DFT results

Compound	Case	Method	Remark	Result
a-In-Ga-O (cation ratio In:Ga = 2:1)	O atom (bonded to 3 Ga at 1.90 to 1.97 Å), defect-free, quenched sample 2	LAK on r2SCAN geometries	such values missed their lab check; a learned potential made the glass	¹⁷O QCC (C_Q) 4.77 MHz
gas-phase reaction Cu(nacnac)(N2) → Cu(nacnac) + N2	nacnac: N,N'-dimethyl-2,4-pentanediiminato	a collision-limit estimate on ωB97M-V//PBE0-D3(BJ)	not checked against measurements; at the collision or kT/h limit	log₁₀ of the upper-bound high-pressure-limit rate coefficient in s⁻¹ at 300 °C 13.1; log₁₀ of the upper-bound high-pressure-limit rate coefficient in s⁻¹ at 400 °C 13.1
bare amorphous InGaZnO₄ substrate	surface Ga atom (bonded to 3 O, and to Cl of the adsorbate; 1.1 Å below the adsorbate-free surface's top heavy atom) beside reacted SiCl4 (split into Cl3Si (on O and Zn) and Cl (on Ga)), coverage 0.86 per nm²	PBEsol ΔSCF on r2SCAN+rVV10 geometries	its lab check passed, but had no case like this; one small patch, and a learned potential made the glass; other products may be lower	ΔBE(Ga 2p3/2) vs. the substrate peak 0.69 eV
HfO2/SiO2 on Si0.75Ge0.25(001) strained to Si	O atom (bonded to 2 Si at 1.62 to 1.69 Å with an angle of 140°; 3.4 Å from the defect's centre; 1.0 Å into the amorphous SiO2 from the Si0.75Ge0.25/SiO2 interface at the channel's upper face) at a Si dangling bond (backed by two Si and one Ge) (charge -1; 0.1 Å into the Si0.75Ge0.25 from the Si0.75Ge0.25/SiO2 interface at the channel's upper face) in a stack	HSE06 ΔSCF	atoms' shifts narrowly missed their lab check; one small model of the interface; the alloy is an ordered stand-in	O 1s binding energy shift with respect to the same atom without the defect -0.54 eV
aqueous equilibrium [Cu(C6H5O7)(H2O)3]⁻ ⇌ [Cu(C6H5O7)(OH)(H2O)]²⁻ + H2O + H⁺	ligand, in any protonation state: citrate	PBE0-D3(BJ)/SMD//B3LYP-D4 with no outer waters and a literature proton hydration energy	the same calculation in ωB97M-V/SMD missed its lab check; the method's mean absolute error on like measurements is 4.1 log units	ionisation constant pKa at 25 °C 10.0
vacuum-separated Hf₀.₅Zr₀.₅O₂ (011) slab containing 12 cation planes and constructed from the non-centrosymmetric orthorhombic structure (space group Pca2_1)	polar axis c, Hf and Zr in alternate planes, with 3 H2O taken up on each face and 1 × (H⁺ taken off on the positive face and H⁺ added on the negative face) per 37 Å² cell	r2SCAN+rVV10	not checked against measurements	⟨M–O⟩ bond length of 3-coordinated O at the positive polar (P⁺) termination 2.11 Å; average Bader charge on O atoms bonded to 3 cations at the positively polarized surface -1.31 e; mean metal–OH distance for OH bonded to 1 metal atom at the positive polar face 2.07 Å; average QTAIM charge of OH with 1 cation neighbor at the surface with positive polarization charge -0.69 e; average cation–OH bond length for 2-fold coordinated OH on the positive polar surface 2.18 Å; mean q_Bader of OH bound to 2 cations (P+ surface) -0.70 e
a-TiO₂ (4.1 OH/nm²)	reaction O-H* + Hf(NMe2)4 → O-Hf(NMe2)3* + HNMe2 (Hf(NMe2)4 = tetrakis(dimethylamido)hafnium) at a full inhibitor layer of (dimethylamino)trimethylsilane (bound by SiMe3(NMe2) + H* → SiC3H9* + C2H7N; 3.4 per nm²), less one molecule per cell,, 1.46 nm² cell, gas at 10 Pa	transition-state theory on r2SCAN+rVV10	not checked against measurements; one patch of a glass that a learned potential made; with estimated vibrations	base-10 logarithm of the Arrhenius A factor for reaction from the adsorbed precursor state in s⁻¹ at 250 °C 9.1; lg(k/s⁻¹) for the reaction starting from the adsorbed state, 250 °C 9.3; log10 of the back-reaction rate constant in s⁻¹ at 250 °C 3.1; EA (Arrhenius) for volatile product desorption at 250 °C 0.62 eV; log10 of the frequency factor for desorption of the gaseous product in s⁻¹ at 250 °C 18.0; log10 of the first-order rate constant for desorption of the gaseous product in s⁻¹ at 250 °C 12.1
free-standing (1̄11) slab of monoclinic (P21/c) Hf₀.₅Zr₀.₅O₂ with 6 cation layers	Hf and Zr in alternate planes, bare, doped with 1 Ge for Hf per 44 Å² cell, dopants in the second cation layer	LDA on r2SCAN+rVV10 geometries	the same calculation in r2SCAN+rVV10 missed its lab check	segregation energy from the film's middle (negative if favorable) -0.043 eV per Ge
the reaction cyclo[CH2CH2CH2CH2CH2CH2]* → cyclo[CH2CH2CH2CH2CH2CH]* + H* on Al-terminated RuAl(100)	-	harmonic transition-state theory on rev-vdW-DF2	this method missed its lab check on barriers	log10 kf(200 °C) in s⁻¹ -1.4; log10 kf(300 °C) in s⁻¹ 1.0; log10 kf(400 °C) in s⁻¹ 2.6; base-10 logarithm of the per-site reverse rate constant in s⁻¹ at 300 °C and unit coverages 1.6; log10 γ at 300 °C, γ = reaction probability per gas-surface collision -10.5
CH3C(C)NCCH adsorbed on Co/Si-terminated CoSi(100)	-	rev-vdW-DF2	-	closest C(ads)–Si(surf) contact 1.81 Å; closest C(ads)–Co(surf) contact 1.83 Å; longest intra-adsorbate C-C bond length 1.50 Å; maximum C-N bond length within the adsorbate 1.31 Å
amorphous oxide with a metal composition of In:Ga:Zn = 2:1:2	In atom (bonded to 5 O; 3.79 Å from the defect) at interstitial H (charge +1; as a hydroxyl; nearest metals In at 2.5 Å, Ga at 2.7 Å, In at 2.7 Å, In at 2.9 Å and Ga at 2.9 Å)	r2SCAN meta-GGA	such values missed their lab check, which had only other elements; a learned potential made the glass	¹¹⁵In quadrupolar coupling constant C_Q -157 MHz; asymmetry ηQ of the quadrupole coupling tensor 0.68
gas-phase reaction SiH(NMe2)3 + H2O → Si(NMe2)3(OH) + H2	-	PBE0-D3(BJ)	-	magnitude of the imaginary vibrational frequency at the first-order saddle point 948 1/cm; RTS(O-H) for bond breaking 1.102 Å; RTS(Si-H) for bond breaking 1.774 Å; length of the incipient H-H bond at the saddle point 1.151 Å; d(Si-O) of the forming bond in the transition state 1.926 Å
N–Ag pair (neutral atoms, isolated)	lowest electronic state found, relative to the separate atoms	scalar-relativistic CCSD(T)	not checked against measurements	interaction energy ΔE_int at 1.6 Å 1.078 eV; interaction energy ΔE_int at 1.8 Å -0.502 eV; interaction energy ΔE_int at 2 Å -0.884 eV
MeNH2 adsorbed on Si(111), with one H on each top Si atom	coverage 0.87 per nm², intact	ωB97M-V//r2SCAN+rVV10	not checked against measurements	adsorbate binding energy Eb (more negative = stronger binding) -0.27 eV
H–W pair (neutral atoms, isolated)	lowest electronic state found, relative to the separate atoms	scalar-relativistic MP2	not checked against measurements	interaction energy ΔE_int at 0.07 Å 8085.9 eV; interaction energy ΔE_int at 0.1 Å 4607.5 eV; interaction energy ΔE_int at 0.125 Å 3158.0 eV; interaction energy ΔE_int at 0.15 Å 2265.5 eV; interaction energy ΔE_int at 0.2 Å 1261.3 eV; interaction energy ΔE_int at 0.25 Å 763.2 eV
an isolated pair of neutral Re and Pb atoms	lowest electronic state found, classical scattering by the repulsive part of the potential, by centre-of-mass energy	scalar-relativistic r2SCAN	not checked against measurements	transport cross-section σtr at E = 100 eV 6.04 Å²; transport cross-section σtr at E = 300 eV 3.95 Å²; transport cross-section σtr at E = 1000 eV 2.32 Å²; transport cross-section σtr at E = 3000 eV 1.35 Å²
initially bare monoclinic ZrO2(-111), after adsorbing 5.3 HBr per nm²	1.33 nm² cell	r2SCAN+rVV10	a rebuilt layer, which a real surface needn't reach	HOMO level of the slab's upper half relative to vacuum -7.27 eV; conduction band edge of the slab's upper half on the absolute (vacuum) scale -4.07 eV
bare Co(0001) surface	ordered monolayer of the phosphonic acid C11H23O3P (R-PO(OH)2 → RPO3H* + ½ H2, R = undec-10-enyl), 3.81 molecules per nm², 1 per cell	r2SCAN+rVV10 on rev-vdW-DF2 geometries	this kind of calculation missed its lab check; such changes were mostly too negative	work function change upon coating -1.37 eV
monoclinic (P21/c) ZrO2 with Sb on 18.8% of the cation sites and compensating vacancies on 4.69% of the O sites	stress-free, one quasi-random Zr26Sb6O61 cell	DFT (PBEsol)	not checked against measurements	orientationally averaged ε∞ 5.64
wurtzite GaN	point defect Nᵢ, charge +2, spin 1/2, about C1 symmetry, nucleus: Ga with 4 N at 1.87 to 2.12 Å, 2.12 Å from the atom with the most spin	r2SCAN on HSE06 geometries	-	e²qQ/h for ⁶⁹Ga 86.5 MHz; spin density integrated over the atom's Voronoi cell 0.002 electrons
gaseous Pt(CO)3(PH3)	name: tricarbonyl(phosphine)platinum	ωB97M-V//ωB97X-D3(BJ)	-	C 2p weight in the excess-electron MO of the fragmented anion 61 %; O 2p weight in the excess-electron MO of the fragmented anion 23 %; fraction of the fragmented anion's excess-electron orbital lying outside the occupied free-atom shells 13 %; square root of the mean-square radius of the fragmented anion's excess-electron orbital 2.5 Å
elementary step Si₃H₈* + * → SiH₃SiH₂* + SiH₃* on Si-terminated NbSi₂(101̄2)	-	optB88-vdW//rev-vdW-DF2	not checked against measurements	reaction energy with each species adsorbed separately -0.96 eV
clean (010)-oriented α-MoO₃ slab	ligand transfer O* + COF2 → O-COF* + F*, which hands F to a top Mo atom (originally bonded to 6 O), 1.29 nm² cell	rev-vdW-DF2//r2SCAN+rVV10	not checked against measurements; the slab may be too thin	intrinsic barrier from the adsorbed state 1.45 eV; transition state energy with respect to the separated reactants 1.27 eV; energy barrier for the back reaction 1.01 eV; highest overall barrier between any state and a later state on the energy profile 1.45 eV
reversible dissociation of C₂H₈O₇P₂(aq) to C₂H₇O₇P₂⁻(aq) and H⁺(aq)	ligand, in any protonation state: 1-hydroxyethane-1,1-diphosphonate	ωB97M-V/SMD//B3LYP-D4 with 12 explicit outer waters plus a DLPNO-CCSD(T) correction found without them	the method's mean absolute error on like measurements is 1.0 log units	ionisation constant pKa at 25 °C 2.4
N vacancy with added 2 H near the interface of SiO2 on GaN(1-100)	0.5 Å into the GaN from interface 1	HSE06 hybrid DFT	one site in one model; the passivant doesn't stay bonded at the defect; this method missed its lab check	Fermi-contact term A_iso for Ga-69, atom of highest spin density, q = +2 1369.1 MHz
zinc blende ZnO with Mg on 50% of the cation sites	stress-free, one quasi-random Zn24Mg24O48 cell	r2SCAN+rVV10	not checked against measurements	ΔE relative to wurtzite 30.5 meV per formula unit
GaN, layered hexagonal, buckling suppressed by constraint, cation-site dopants Zn (12.5%) and Mo (4.17%)	stress-free, one quasi-random Ga40Zn6Mo2N48 cell	r2SCAN+rVV10	not checked against measurements	ΔE relative to wurtzite 365.4 meV per formula unit
surface-bound TiF₂ on aluminum-terminated Al₃Ti(110)	-	RPBE//rev-vdW-DF2	the same calculation in rev-vdW-DF2 missed its lab check	ΔEf (vs. Ti(s), HF(g), H₂(g)) -3.29 eV
bare Cu(111)	reaction C4H4N* + H2O → pyrrole + OH* at a full inhibitor layer of pyrrole (bound by pyrrole → C4H4N* + ½ H2; 4.0 per nm²), 1.48 nm² cell	r2SCAN+rVV10	-	H–N separation at the saddle point for the bond that forms 1.20 Å; dTS(O–H) of the bond cleaved in the reaction 1.28 Å; shorter of the two scissile carbon–copper bond distances at the transition state 2.33 Å; longer of the two scissile C–Cu bond lengths in the TS geometry 2.80 Å; dTS(N–Cu) of the bond cleaved in the reaction 3.39 Å; lower bound on the imaginary frequency of the transition state 602 1/cm
zinc blende Al0.75Sc0.25N with Ge on 6.25% of the cation sites and compensating vacancies on 2.08% of the cation sites	stress-free, one quasi-random Al32Sc12Ge3N48 cell	r2SCAN+rVV10	not checked against measurements	a 4.500 Å
dissociative electron attachment to gas-phase AlCl(NH₂)₂ forming NH₂⁻ and AlCl(NH₂)	-	PBE0-D3(BJ)//ωB97X-D3(BJ)	not checked against measurements	thermochemical onset at 0 K 3.83 eV
the aqueous conversion of [TiOCl2(OH)(H2O)2]⁻ (distorted octahedral, singlet) to [TiOCl2(OH)(H2O)]⁻ (square pyramidal, singlet)	balanced by liquid water	PBE0-D3(BJ)/SMD//B3LYP-D4 with no outer waters	not checked against measurements	change in standard Gibbs free energy at 25 °C -7.7 kJ/mol